compound; symmetry; case; method; remark; energy of substitution [eV]
Fe₂NiGa; I4/mmm; Hg at the Ga position, 1/9 substitution; r2SCAN meta-GGA; doubtful: it includes the strain energy of another functional's geometry; 1.91
Ca₂Ni₃GaSi₄; C222; Co at the Ni position (4-fold site), 1/9 substitution; HSE06 hybrid DFT; -; 1.15
Mg₄STe₃; Pmn2₁; Cl at the S position, 1/4 substitution; r2SCAN meta-GGA; -; 2.08
NiAl₈; I4/mmm; Si at the Al position (next to 11 Al and 1 Ni), 1/24 substitution; r2SCAN meta-GGA; doubtful; 0.45
MgCd₇SSe₇; P3m1; Al at the Cd position (site 6 of 7), 1/21 substitution; PET-OMat-S (machine-learned potential); -; -0.06
Sc4RhPdGa2; R-3m; W substituting for Sc (next to 4 Ga, 3 Pd and 1 Rh), 1 in 16; r2SCAN meta-GGA; -; 2.55
InGa3P3As; R3m; Se substituting for As, 1 in 4; rev-vdW-DF2; doubtful: it includes the strain energy of another functional's geometry; -0.14
IrRh2Pt; P4/mmm; Mn substituting for Rh, 1 in 16; HSE06 hybrid DFT; doubtful: it includes the strain energy of another functional's geometry; -1.31
NiAu₃; C2/m; Mn at the Ni position, 1/8 substitution; MACE-MPA-0 (machine-learned potential); -; -0.68
Cd₆S₄SeTe; R3; In at the Cd position (next to 3 S and 1 Se), 1/12 substitution; DFT-LDA; doubtful: it includes the strain energy of another functional's geometry; 0.80
NbSi₂; P3₁12; Ti at the Nb position, 1/9 substitution; PET-OMat-S (machine-learned potential); -; -0.02
andalusite (Al₂SiO₅); -; Sb at the Si position, 1/4 substitution; SevenNet-0 (machine-learned potential); -; 6.56